Calculated properties

[r2SCAN+rVV10//rev-vdW-DF2] solid Ca(dme)(C5H5)2, molecular crystal, space group Fdd2, 2 formula units per primitive cell (remark: the same calculation in rev-vdW-DF2 missed its lab check on differences between like compounds; melting and decomposition are ignored): log10 of the vapor pressure in Pa (25 °C) = -7.3, log10 of the vapor pressure in Pa (150 °C) = -0.2, log10 of the vapor pressure in Pa (200 °C) = 1.5, log10 of the vapor pressure in Pa (250 °C) = 2.9, sublimation temperature at a vapor pressure of 1 Torr = 493 K
[rev-vdW-DF2] clean rutile TiO2 (110) surface, ordered monolayer of the carboxylic acid C8H8O2 (R-COOH → RCOO* + H*, R = benzyl, H* on a surface anion), packing density 3.49 molecules/nm², 2 per supercell (remark: sensitive to the slab's thickness): mean number of bonds to the surface = 1.5 per molecule, mean bond length from the molecule's O to the surface's Ti = 2.05 Å
[r2SCAN+rVV10] slab model of the tetragonal Hf0.5Zr0.5O2 (101) surface (P42/nmc, free-standing, 6 cation layers), indexed on a 3.6 × 3.6 × 5.2 Å cell, Hf and Zr in alternate planes, with 2 H2O taken up on each face, doped with 1 Sr for Hf and 1 O vacancy per 45 Å² cell, dopants in the outermost cation layer at the face with the higher vacuum level before doping (remark: not checked against measurements): solution energy (taking up rock-salt SrO and giving off monoclinic HfO2) = -1.519 eV per Sr
[r2SCAN + one-dimensional multiphonon theory with HSE06 coupling] beta-trisilicon tetranitride, vacancy–H defect pair (V_N–H_i), N sublattice position coordinated by 3 Si atoms, mean separation 1.74 Å, total spin magnetization 0 μB (charge state 0), 1 μB (charge state -1), metastable state of the 0 defect (remark: one charge is never the lowest (negative U); other routes probably dominate; such values missed their lab check badly, and real capture can be far faster): direct multiphonon capture cross-section at 300 K (hole capture at charge -1) = 3.4e-20 cm²
[LAK on r2SCAN geometries] amorphous Ga2O3, O atom (bonded to 3 Ga; 2.34 Å from the defect) at an O vacancy with one H 3.0 Å away (charge -1; as H on metal; the missing O was bonded to 3 Ga; the metals nearest to the vacant site are Ga at 1.5 Å, Ga at 1.8 Å, Ga at 2.3 Å, Ga at 3.2 Å and Ga at 3.5 Å) (remark: such values missed their lab check; a learned potential made the glass; metals trap two of the electrons): quadrupole coupling C_Q of ¹⁷O = 6.07 MHz
[r2SCAN ΔSCF] alpha-aluminium oxide, C–Y defect pair (CAl–YAl), charge +1, atom: C with 3 O at 1.30 Å and 1 Y at 3.12 Å, part of the defect (remark: such values missed their lab check; less sure, as charge may have moved towards the hole): core-level C 1s binding-energy shift (relative to C on Al's site at charge +1) = 0.05 eV, final-state (screening) part of the C 1s shift (relative to C on Al's site at charge +1) = -0.01 eV
[PBEsol on HSE06 geometries] germanium, Al–N defect pair (AlGe–NGe), at the measured lattice, charge -1, spin 1/2, about Cs symmetry, nucleus: Ge with 4 Ge at 2.45 Å, 6.22 Å from the atom with the most spin (remark: this charge is never the stable one; the isotropic part lacks core polarization): isotropic ⁷³Ge hyperfine coupling a = -12.5 MHz, axial ⁷³Ge hyperfine coupling b (A∥ = a + 2b) = -0.75 MHz
[HSE06-D3(BJ) on r2SCAN+rVV10 geometries] single C atom on free-standing monolayer 1H-WSe2 with two Se vacancies, one per face, as close together as possible (remark: r2SCAN+rVV10 missed the one such barrier measured; bonds of the sheet break open; only between two bound sites, not for getting free; partly strain, at r2SCAN+rVV10's lattice constant): barrier to pass through the sheet from where it lands = 0.28 eV